DFT results

At the DD-PBE0 level, the O-site F dopant in amorphous InGaZnO (In/Ga/Zn = 4/1/1) (remark: a learned potential made the glass; not checked against measurements; the sites that gave a value needn't be typical) shows a width (standard deviation) of the distribution over sites of V_O filling energies (from half a molecule of F₂, charge going from +2 to +1, E_F = E_CBM) of 0.34 eV.

At the DD-PBE0 level, F on O's site in amorphous Ga-Zn oxide (Ga:Zn = 1:5) (remark: a learned potential made the glass; not checked against measurements) shows a width (standard deviation) of the distribution over sites of V_O filling energies (from half a molecule of F₂, charge going from 0 to +1, E_F = E_CBM) of 0.34 eV.

According to HISS, the O-site Cl dopant in amorphous InGaZnO (In/Ga/Zn = 1/4/1) (remark: a learned potential made the glass; not checked against measurements; the sites that gave a value needn't be typical) has a width (standard deviation) of the distribution over sites of V_O filling energies (from half a molecule of Cl₂, charge going from 0 to +1, E_F = E_CBM) of 0.62 eV and a width (standard deviation) of the distribution over sites of V_O filling energies (from half a molecule of Cl₂, charge going from +2 to +1, E_F = E_CBM) of 0.67 eV.